Computed values

Q: What does r²SCAN+D3(BJ) give for an aluminum substitutional on zinc (AlZn) (next to 4 Te) in monoclinic Hg₂STe₃Zn₂ [Cm, #8] (1/8 substitution) (remark: doubtful: it includes the strain energy of another functional's geometry)?
A: The substitutional energy is 0.62 eV.

Q: What does DFT-r2SCAN give for an indium substitutional on cobalt (InCo) in CaF2-type CoSi₂ (1/16 substitution)?
A: The substitutional energy is 3.85 eV.

Task: estimate the r²SCAN+rVV10 result for a nitrogen substitutional on oxygen (NO) (5-fold site) in hexagonal CrLiO₄Rb [P6₃, #173] (1/24 substitution).
Answer: substitutional energy 5.12 eV

Task: estimate the DFT (LDA) result for a cadmium substitutional on silver (CdAg) in orthorhombic AgK₂Sb [Cmcm, #63] (1/8 substitution) (remark: doubtful: it includes the strain energy of another functional's geometry).
Answer: substitutional energy 0.48 eV

Task: estimate the rVV10 result for V substituting for W (next to 6 Se) in W3MoSe3Te5 [P3m1] (1 in 9).
Answer: substitutional energy -0.54 eV

Task: estimate the PET-MAD-S 1.6 (machine-learned potential) result for Hf substituting for Zr in ZrNi4P2 [P42/mnm] (1 in 4).
Answer: substitutional energy 0.31 eV

Q: What does DFT-HSE06 give for a silver substitutional on aluminum (AgAl) in AlCTi₂ MAX phase (1/8 substitution)?
A: The substitutional energy is 1.46 eV.

Task: estimate the DFT (LDA) result for a tellurium substitutional on phosphorus (TeP) (6-fold site) in orthorhombic AuCsPRb [Amm2, #38] (1/8 substitution) (remark: doubtful: it includes the strain energy of another functional's geometry).
Answer: substitutional energy -0.05 eV